DFT results

formula  space group  case  method  remark  enthalpy of formation [eV/atom]
PtNiO4  P-3m1, no. 164  (4+4) SL  r2SCAN  doubtful: it includes the strain energy of another functional's geometry  -0.6